Computed values

With DFT (PBEsol), we obtain for AuCoSn$_2$ (#164) a lowest q = 0 optical phonon frequency ν$_{opt}$ (minus sign if imaginary) of 99.99 cm-1. With DFT (PBEsol), we obtain for AuLuPd$_4$ (#216) a lowest q = 0 optical phonon frequency ν$_{opt}$ (minus sign if imaginary) of 47.37 cm-1. Calculations on BInLi$_2$S$_4$ (#82) with PET-OMAD-S (machine-learned potential) yield a lowest q = 0 optical phonon frequency ν$_{opt}$ (minus sign if imaginary) of 105.4 cm-1. With GFN1-xTB (tight binding), we obtain for Ru (elemental ruthenium) a lowest q = 0 optical phonon frequency ν$_{opt}$ (minus sign if imaginary) of 157.6 cm-1. Calculations on Al8Pb (I4/mmm) with PET-MAD-S 1.6 (machine-learned potential) yield a lowest q = 0 optical phonon frequency ν$_{opt}$ (minus sign if imaginary) of 52.74 cm-1. With WC, we obtain for CrCd3 (Pm-3m) (remark: not the ground state) a lowest q = 0 optical phonon frequency ν$_{opt}$ (minus sign if imaginary) of 98.00 cm-1. Calculations on C4H3N3 (Pc) (at 6 GPa) with r2SCAN+D3(BJ) yield a lowest q = 0 optical phonon frequency ν$_{opt}$ (minus sign if imaginary) of 86.78 cm-1. Calculations on CoNi5Te8 (F-43m) with SevenNet-l3i5 (machine-learned potential) yield a lowest q = 0 optical phonon frequency ν$_{opt}$ (minus sign if imaginary) of 48.89 cm-1.